Computed values

Task: estimate the PBEsol result for hexagonal NOTi2 [P-62m, No. 189] (superlattice period 2 + 2).
Answer: formation energy per atom -2.14 eV/atom

Q: What does LDA give for monoclinic AsBiFe2NSr2 [Cm, No. 8] (superlattice period 1 + 1) (remark: not the ground state; doubtful)?
A: The calculated E_gap is 0.00 eV.